Within HSE12, ScPd5S in P4/mmm is found to have a mean density of states in a window of roughly ±0.4 eV centred on E_F of 0.277 states/eV per atom. Within PBEsol, a neutral vanadium-on-Ni antisite in V₃Pt₄Ni intermetallic in Pmmm (simulation box of 32 atoms) is found to have a mean density of states in a window of roughly ±0.4 eV centred on E_F of 0.974 states/eV per atom. Within r2SCAN, W_Nb in CN₂NbTa₂ in P3m1 (1 of 4 replaced) is found to have a mean density of states in a window of roughly ±0.4 eV centred on E_F of 0.363 states/eV per atom. Within HSE06, La2Pd2Au3 in C2/m is found to have a mean density of states in a window of roughly ±0.4 eV centred on E_F of 0.384 states/eV per atom. Within PBEsol, Ni_Co in Fe₂Co intermetallic in P6̄m2 (12.5% Ni-doped) (remark: doubtful: the cells may be in different spin or electronic states, so their differences needn't come from the stated change) is found to have a mean density of states in a window of roughly ±0.4 eV centred on E_F of 1.396 states/eV per atom and a net spin magnetisation per cell of 10.25 μ_B. molybdenum ruthenium iridium oxide (MoRuIrO₆) in P3m1 was studied in PBEsol, where its mean density of states in a window of roughly ±0.4 eV centred on E_F equals 0.339 states/eV per atom, its electron spin polarization in an energy window around E_F equals -14.91 % and its maximum spin magnetic moment on a single atom equals 1.245 μ_B. Within r²SCAN+SOC, AuCu₇Sn₈ intermetallic in P2/m is found to have a mean density of states in a window of roughly ±0.4 eV centred on E_F of 0.316 states/eV per atom. Neutral Vac_Sn in NiSn₂ intermetallic in Fm3̄m (simulation box of 24 atoms) was studied in PBEsol (remark: doubtful), where its mean density of states in a window of roughly ±0.4 eV centred on E_F equals 0.443 states/eV per atom. Within r²SCAN+D3(BJ), Nb₅PSi₂ in Fmmm is found to have a mean density of states in a window of roughly ±0.4 eV centred on E_F of 0.479 states/eV per atom. zirconium chromium nitride (Zr₃Cr₂N₅) in C2/m was studied in SOGGA, where its mean density of states in a window of roughly ±0.4 eV centred on E_F equals 0.386 states/eV per atom, its electron spin polarization in an energy window around E_F equals -6.05 % and its maximum spin magnetic moment on a single atom equals 2.300 μ_B. Cu_Pt (3-fold site) in platinum sulfide (Pt₂S₃) in R3̄m (1 of 12 replaced) was studied in HSE06, where its mean density of states in a window of roughly ±0.4 eV centred on E_F equals 0.182 states/eV per atom. Within HSE06, neutral Ag_In in Ni₄AgIn intermetallic in F4̄3m (simulation box of 24 atoms) is found to have a mean density of states in a window of roughly ±0.4 eV centred on E_F of 0.443 states/eV per atom, an electron spin polarization in an energy window around E_F of -37.86 % and a maximum spin magnetic moment on a single atom of 0.680 μ_B. Within OFR2, U₂Fe₂Sn intermetallic in P4/mbm (remark: doubtful: the average over energy may be far from the value at the Fermi level itself, and can even change the other way) is found to have a mean density of states in a window of roughly ±0.4 eV centred on E_F of 1.360 states/eV per atom. Within r²SCAN+rVV10, Fe_Pt in ZrPtIn₅ intermetallic in P4/mmm (1 of 4 replaced) is found to have a mean density of states in a window of roughly ±0.4 eV centred on E_F of 0.435 states/eV per atom, an electron spin polarization in an energy window around E_F of -5.65 % and a maximum spin magnetic moment on a single atom of 2.272 μ_B. Within HSE06, neutral Vac_Cu (4-fold site) in lanthanum copper gallium germanide (La₂Cu₃Ga₄Ge) in P4̄m2 (simulation box of 40 atoms) is found to have a mean density of states in a window of roughly ±0.4 eV centred on E_F of 0.319 states/eV per atom. Within r2SCAN, HfTiO in P2/m is found to have a mean density of states in a window of roughly ±0.4 eV centred on E_F of 0.320 states/eV per atom.